DFT results

crystal	space group	functional	mean Pd–neighbor distance (12 nearest neighbors) [Å]
PdPt₄Ag₃	Amm2, #38	r2SCAN meta-GGA	2.823